Computed values

Calculations on an O atom (bonded to 3 In and 1 Zn; 3.68 Å from the defect) at interstitial H (charge -1; as a hydroxyl; nearest metals Ga at 2.3 Å, Zn at 2.5 Å, Zn at 2.6 Å, In at 3.0 Å and Zn at 3.1 Å) in InGaZnO$_4$ (amorphous, quench rate = 3 K/ps) with LAK on r²SCAN geometries (remark: such values missed their lab check; a learned potential made the glass; it may ionize in a larger cell; metals trap two of the electrons, and in HSE06 such forms are almost never as stable as charge +1) yield a ¹⁷O QCC (C_Q) of -1.81 MHz.